- dissociation of adsorbed CH2CHNH2 into CHCHNH2* and H* on Al-terminated NiAl(100): r2SCAN+rVV10//rev-vdW-DF2 (remark: the same calculation in rev-vdW-DF2 missed its lab check) energy barrier for the surface reaction from the adsorbed initial state 1.36 eV, energy of the activated complex relative to the reactant in the gas phase -1.46 eV
- the reaction Si3H8* → SiH3SiH2* + SiH3* on Ni/Si-terminated NiSi(111) precovered with 1.9 acac per nm², 1.54 nm² cell, acac: acetylacetonate: rev-vdW-DF2 (remark: this method missed its lab check on clean surfaces' barriers; an adsorbed state may be short-lived; the surface itself rearranges; only an estimate, as no saddle converged) energy barrier for the surface reaction from the adsorbed initial state 0.72 eV
- product complex of the gas-phase protolysis Co(EtCp)2 + HCl → Co(EtCp)Cl + EtCpH, doublet; EtCpH: 1-ethylcyclopentadiene: r2SCAN-D4//ωB97X-D3(BJ) (remark: not checked against measurements) enthalpy at 298 K with respect to the infinitely separated reactants -41.6 kJ mol⁻¹
- C at an interstitial site of the asymmetric (1 -5 5)/(-7 -1 1) grain boundary (Σ17, 61.9°) in fluorite CoSi2, site 14 of 107, sorted from most to least stable with an ML potential, 0.99 solute atoms nm⁻²: DFT (PBEsol) (remark: not checked against measurements) solute segregation energy with respect to its preferred site in bulk CoSi2 (negative = favourable) 0.12 eV